Formula, System, Method, Remark, Result
bare Cu(111) slab, "reaction Si2Cl6 → Si2Cl5* + Cl*, 0.88 nm² periodic slab model", optB88-vdW//r2SCAN+rVV10, not checked against measurements, "reaction energy with the products still adsorbed and the surface annealed, referenced to the separated reactants -1.48 eV"
interstitial O2 molecule in a-InGaZnO of composition In:Ga:Zn = 1:1:2, "site next to a void, relaxing at q = 0 to triplet O2 with no O–metal bonds, Fermi level at the CBM, referenced to gas-phase O2", hybrid DFT (HSE06), "a learned potential made the glass; not checked against measurements, and a related check on crystals missed; without dispersion; one site in one model", formation energy in charge state 0 0.47 eV; formation energy in charge state -1 0.18 eV; formation energy in charge state -2 -0.22 eV
bare hexagonal La2O3(0001), "surface O atom (bonded to 3 La, and to Mo of the adsorbate; 0.1 Å below the adsorbate-free surface's top heavy atom) beside the adsorbed product of the step MoO2Cl2 → MoO2Cl* + Cl*, coverage 0.83 per nm²", PBEsol ΔSCF on r2SCAN+rVV10 geometries, "its lab check passed, but had no case like this; the product may have lower forms; a little less sure, as it converged slowly", "EB(O 1s) (adsorbate-free surface E_vac = 0, calibrated to one experimental line) 533.76 eV"
clean Si0.5Ge0.5(001)-2×1, "band of the symmetric Si-H stretch of SiH3 bonded to Si (one mode per cell) at the reacting site after the step SiH4(g) → SiH3* + H* (at the two atoms of one dimer (bare Si and bare Si)), slab model with a cell area of 2.5 nm²", rev-vdW-DF2, not checked against measurements; the product may have lower forms, out-of-plane IR intensity per cell 9.2 km/mol
O_i in an W(110)/a-Al2O3/W(110) stack, "d = 1.5 Å from the electrode's outermost plane, interface 2, 8.8×10¹³ cm^-2", DFT (r2SCAN), one site in one model; not checked against measurements, "defect formation energy at the electrode Fermi level, referenced to O2 molecules -4.34 eV"
clean (001) surface of C54-TiSi2, "reaction Hf(NMe2)4 → C8H23HfN4* + H* (by C-H scission; Hf(NMe2)4 = tetrakis(dimethylamido)hafnium) at a full inhibitor layer of pyridine (bound by pyridine → C5H4N* + H*; 3.8 per nm²), less one molecule per cell,, 1.57 nm² periodic slab model", rev-vdW-DF2//r2SCAN+rVV10, not checked against measurements; the slab has a lower form, "reaction energy to the adsorbed products, relative to the separated reactants 0.00 eV"
single gas-phase pair of neutral Xe and Hf atoms, "lowest electronic state obtained, classical binary collision, repulsive part of the potential only, xenon on hafnium at rest, incident energy in the lab frame", scalar-relativistic r2SCAN, not checked against measurements, nuclear stopping power per unit atomic number density at 174 eV 509 eV Å²; nuclear stopping power per unit atomic number density at 521 eV 956 eV Å²; nuclear stopping power per unit atomic number density at 1736 eV 1790 eV Å²; nuclear stopping power per unit atomic number density at 5207 eV 3010 eV Å²
bare Pt(111), "reaction MoCl5 → MoCl4* + Cl* at a full inhibitor layer of 3-hexyne (bound by hexyne → C6H9* + ½ H2; 3.0 per nm²), 1.67 nm² cell, gas at 10 Pa", transition-state theory on rev-vdW-DF2//r2SCAN+rVV10, "not checked against measurements; a surface atom is drawn up, over an unknown barrier; an unconfirmed saddle; each molecule is taken to wait as the bound ion; with estimated vibrations", log10 of the reverse rate constant in s⁻¹ at 400 °C 10.0
gaseous ScCl3(PH3), name: trichloro(phosphine)scandium, B2GP-PLYP-D3(BJ)//ωB97X-D3(BJ), not checked against measurements, first vertical ionization energy 10.89 eV; adiabatic ionization potential 10.03 eV; VEA 0.20 eV; adiabatic electron affinity EA_ad 0.94 eV; vertical detachment energy of the anion 1.48 eV
amorphous SiO2 with a surface OH density of 4.1 nm⁻², "C atom (in C5H9N2, which has no bond to the surface; bonded to H and 2 N) of reacted 1,3-dimethylimidazol-2-ylidene (turned into C5H9N2 (with H from the slab, with no bond to the surface)), 0.69 nm⁻² coverage", r2SCAN ΔSCF on r2SCAN+rVV10 geometries, "not checked against measurements; one small patch, and a learned potential made the glass; the surface is metastable, as it has a lower form; other products may be lower", core-level C 1s binding-energy shift (relative to C bonded to 2 N in gaseous IMe) 2.99 eV; initial-state part of the C 1s shift (relative to C bonded to 2 N in gaseous IMe) 3.57 eV; final-state (screening) part of the C 1s shift (relative to C bonded to 2 N in gaseous IMe) -0.58 eV
Ru(C2H5)Cl3* → RuCl3* + C2H5* on Al-terminated RuAl(100), -, harmonic transition-state theory on RPBE//rev-vdW-DF2, -, log10(kf/s⁻¹) at 200 °C 0.8; log10(kf/s⁻¹) at 300 °C 3.1; log10(kf/s⁻¹) at 400 °C 4.7
CH3C adsorbed on Ru(10-11), -, RPBE//rev-vdW-DF2, the same calculation in rev-vdW-DF2 missed its lab check, formation energy w.r.t. CH4(g) + H2(g) 1.20 eV